ordered W0.5Mo0.5Si2 (Cmmm, no. 65) | SevenNet-l3i5 (machine-learned potential) | formation energy -0.4 eV per atom
Al12W(001) surface (Im-3, no. 204), 3.8 Å thin film | PBEsol | surface energy γ 1.4 J/m^2
SnSi2Ge3 (Pmn21), (100) surface, 8.2 Å film, hydrogen-capped | PBE | surface formation energy with respect to the bulk and H2 molecules 0.247 J/m^2
ordered Sn0.25Ge0.5Si0.25O2 (Pm, no. 6) | r2SCAN+rVV10 | calculated band-gap energy 2.6 eV
ScYSi2O7 (C2, no. 5), Ga atom occupying a Si lattice site, site fraction 1/6 | LDA | total magnetization of the cell 1 μ_B | maximum spin magnetic moment on a single atom 0.423 μ_B
ordered Ge1.5Si1.5N4 (Imm2, no. 44), S atom occupying a N lattice site (site 4 of 4), site fraction 1/16 | PBEsol (remark: doubtful: it includes the strain energy of another functional's geometry) | substitution energy E_sub 3.7 eV
ordered Ge0.25Si0.75O2 (P2/m, no. 10), neutral Ge vacancy, vs. pure elements, 48 atoms/cell | PBEsol | defect formation energy 11.0 eV
nickel(001) surface, 6.9 Å thin film | EAM (force field) | surface energy γ 1.9 J/m^2 [experiment: Ni (Fm-3m): mean surface energy = 1.9 J/m²]
Ti3S5Se (P3m1, no. 156), Br atom occupying a S lattice site (site 2 of 5), site fraction 1/20 | PBE+D3(BJ) | lattice parameter along the a axis 3.387 Å | c lattice constant 17.00 Å | mean distance between the dopant and its 3 nearest neighbours 2.626 Å | change in cell volume per atom 1.865 %
tungsten trioxide (Pm-3m, no. 221), neutral interstitial H, 32-atom supercell | PBEsol | total magnetization of the cell 0.970 μ_B
LaScH4 (R-3m), (11-20) surface, 7.3 Å film | PW91 | density of states within about 0.2 eV of the Fermi energy 0.335 states/eV per atom
TaNb3AsP3 (Cm), (010) surface, 5.0 Å film | PET-MAD-S 1.6 (machine-learned potential) | surface energy γ 2.7 J/m^2